First-principles data

Al1 Nb2 O8 Sc1 [Cm, #8] (on the lattice of LuAlNb2O8) was studied in rSCAN, where its calculated band gap E_g equals 3.74 eV.
Within DFT (PBEsol), Ge1 Si1 [P3m1, #156] (+1.6% biaxial strain in the (0001) plane, other dimensions held) is found to have a calculated band gap E_g of 0.21 eV. When Si0.5Ge0.5 (alloy, amorphous) is measured, the optical gap is 1.45 eV (film, hydrogenated a-Si,Ge:H, about 50 at.% Ge, glow discharge, Tauc plot).
Within DFT (PBE), Cd1 Mg5 O6 [C2/m, #12] (+0.75% biaxial strain in the (001) plane) is found to have a calculated band gap E_g of 2.87 eV.
Ga7 In1 P8 [P3m1, #156] (+2% biaxial strain in the (0001) plane) was studied in HSE06@PBE, where its calculated band gap E_g equals 1.47 eV.
C2 Hf1 Si1 [Pmm2, #25] was studied in r2SCAN meta-GGA, where its calculated band gap E_g equals 0.00 eV.
Ba2 O6 Sn1 Ti1 [Amm2, #38] (-1% uniaxial strain along [001]) was studied in GLLB-SC, where its calculated band gap E_g equals 4.36 eV.
Within GFN1-xTB (tight binding), C1 Ge1 Si2 [P3m1, #156] is found to have a calculated band gap E_g of 0.00 eV.
Within PW91, selenium [P3₁21, #152] (-2.4% biaxial strain in the (0001) plane) is found to have a calculated band gap E_g of 0.22 eV. As measured, unstrained Se (hexagonal, P3121) has a band gap of 1.74 eV (300 K).
Within HSE03, BaSrTi2O6 [Fm-3m] is found to have a calculated band gap E_g of 2.94 eV. In experiments on Ba0.5Sr0.5TiO3 (alloy, Pm-3m), the optical gap is 3.96 eV (film).
Within B3LYP, Al5 As1 P4 [R3m, #160] (on the lattice of Ga5P4As) is found to have a calculated band gap E_g of 2.67 eV.
Within optB88-vdW, Ir1 Mo1 O6 [P4/mmm, #123] is found to have a calculated band gap E_g of 0.00 eV.
Ni1 Pd1 S2 [Pmm2, #25] was studied in DFT (PBEsol), where its calculated band gap E_g equals 0.00 eV.